Simulation summary

Compound	Case	Functional	Remark	Result
amorphous In-Ga-Zn-O (In:Ga:Zn = 5:1:3)	nearest metal to an H on metal at interstitial H (charge -1)	LAK ΔSCF on r2SCAN geometries	not checked against measurements; a learned potential made the glass; some sites include a lasting rearrangement of the glass; most sites probably have a lower form	In 3d ΔBE spread (1σ over the 13 selected sites that are In) 0.21 eV; Zn 2p ΔBE spread (1σ over the 11 selected sites that are Zn) 0.17 eV
amorphous In-Zn oxide (In:Zn = 2:1)	metal with a share of the trapped electrons at interstitial H (charge -1; with two electrons trapped on metals)	r2SCAN ΔSCF	not checked against measurements; a learned potential made the glass; most sites may ionize in a larger cell; some sites aren't minima in HSE06; most sites include a lasting rearrangement of the glass; most sites are probably less stable than at charge +1	In 3d ΔBE spread (1σ over the 49 selected sites that are In) 0.28 eV
amorphous In-Ga-Zn-O (In:Ga:Zn = 2:2:1)	metal with a share of the trapped electrons at interstitial H (charge -1; with two electrons trapped on metals)	LAK ΔSCF on r2SCAN geometries	not checked against measurements; a learned potential made the glass; some sites may ionize in a larger cell; some sites aren't minima in HSE06; some sites include a lasting rearrangement of the glass; most sites are probably less stable than at charge +1	In 3d ΔBE spread (1σ over the 40 selected sites that are In) 0.24 eV